{"compound": "Pd3Ta4Te16", "space_group": "C2/m", "method": "r²SCAN+rVV10", "formation energy [eV per atom]": -0.38}
{"compound": "Al4PdIrSc2", "space_group": "Amm2", "method": "r2SCAN meta-GGA", "formation energy [eV per atom]": -0.86}
{"compound": "CrIn2KCl6", "space_group": "P2_1/c", "method": "r²SCAN+U+rVV10", "formation energy [eV per atom]": -1.39}
{"compound": "C16H14O10", "space_group": "P-1", "method": "r²SCAN+rVV10", "formation energy [eV per atom]": -0.58}
{"compound": "La6Ir2In", "space_group": "C2/m", "method": "r2SCAN meta-GGA", "formation energy [eV per atom]": -0.56}
{"compound": "Cu3Ni", "space_group": "P4/mmm", "method": "r2SCAN meta-GGA", "formation energy [eV per atom]": 0.03}
{"compound": "Nb5Pd4Au", "space_group": "P4/mmm", "method": "r2SCAN meta-GGA", "formation energy [eV per atom]": -0.27}
{"compound": "SrAu3Zn", "space_group": "I4mm", "method": "r2SCAN meta-GGA", "formation energy [eV per atom]": -0.55}
{"compound": "AuAgCs4Br2", "space_group": "I4/mmm", "method": "r²SCAN+rVV10", "formation energy [eV per atom]": -1.00}
{"compound": "Sn3CaTe4", "space_group": "Cmmm", "method": "r²SCAN+rVV10", "formation energy [eV per atom]": -0.66}
{"compound": "TlLaCl4", "space_group": "Pnma", "method": "r²SCAN+rVV10", "formation energy [eV per atom]": -2.34}
{"compound": "Zn2BaP2", "space_group": "P-3m1", "method": "r2SCAN meta-GGA", "formation energy [eV per atom]": -0.80}
{"compound": "K2HgPo", "space_group": "Fm-3m", "method": "r²SCAN+rVV10", "formation energy [eV per atom]": -0.81}
{"compound": "Zr6GaP2", "space_group": "P-62m", "method": "r2SCAN meta-GGA", "formation energy [eV per atom]": -0.94}
{"compound": "Th5LaN6", "space_group": "C2/m", "method": "r2SCAN meta-GGA", "formation energy [eV per atom]": -1.72}
{"compound": "MnLi4SiO6", "space_group": "C2", "method": "r²SCAN+U", "formation energy [eV per atom]": -2.47}
{"compound": "C4H4O4", "space_group": "P2_1/c", "method": "r²SCAN+rVV10", "formation energy [eV per atom]": -0.71}
{"compound": "K4Y3ScSe8", "space_group": "R-3m", "method": "r²SCAN+rVV10", "formation energy [eV per atom]": -2.01}
{"compound": "C13H18N2O4S", "space_group": "P-1", "method": "r²SCAN+rVV10", "formation energy [eV per atom]": -0.24}
{"compound": "Au4In3Sn", "space_group": "I4/mmm", "method": "r2SCAN meta-GGA", "formation energy [eV per atom]": -0.18}
{"compound": "Hf3MoZn2", "space_group": "Cmmm", "method": "r2SCAN meta-GGA", "formation energy [eV per atom]": -0.22}
{"compound": "Nb11W5", "space_group": "Pm-3m", "method": "r2SCAN meta-GGA", "formation energy [eV per atom]": -0.02}
{"compound": "Au6YLa5", "space_group": "Immm", "method": "r2SCAN meta-GGA", "formation energy [eV per atom]": -0.85}
{"compound": "Pd3NiTiZr2As4", "space_group": "Pm", "method": "r2SCAN meta-GGA", "formation energy [eV per atom]": -0.83}